1. cubic Pb6PdY2 (Fm-3m), (2 1 0) slab: r2SCAN meta-GGA surface energy γ 0.1 J/m^2
2. Y2NiIr (Fm-3m): r2SCAN meta-GGA bulk modulus 115 GPa
3. orthorhombic Y10Ge5Sb (Amm2), N(i) center: r2SCAN meta-GGA binding energy (BE) of one additional N atom 3.58 eV, change in cell volume induced by one extra nitrogen atom -5.0 Å3, change in total magnetic moment of the cell on adding one N atom 0.00 Bohr magnetons
4. monoclinic WHf2Sc6C8 (Cm), He(i) center: r2SCAN meta-GGA (remark: in a cell of 17 atoms) binding energy (BE) of one additional He atom -0.56 eV, change in cell volume induced by one extra helium atom 1.9 Å3
5. alpha-quartz BeF2 (P3121): r2SCAN+rVV10 magnetic moment per atom 0.0 μB/atom
6. rhombohedral Ir2La3 (R-3m): r2SCAN meta-GGA mean atomic volume 32 Å³ per atom
7. tetragonal Ga3Ir3Ni2 (P4/mmm): r2SCAN meta-GGA magnetic moment per atom 0.0 μB/atom
8. Zn4SeS3 (R3m): HSE06 hybrid DFT mean atomic volume 21 Å³ per atom
9. monoclinic Lu2Te3 (C2/m), element: Te: r2SCAN+D4 surface tellurium vacancy formation energy 3.65 eV
10. monoclinic Cu4AcBa (C2/m): r2SCAN meta-GGA heat of formation -0.1 eV/atom
11. Ca3Zr4O4 (P-3m1), (01-14) surface: r2SCAN meta-GGA surface energy γ 1.2 J/m^2
12. trigonal Au5Pt9GeB2 (P31m): DFT-LDA magnetic moment per atom 0.0 μB/atom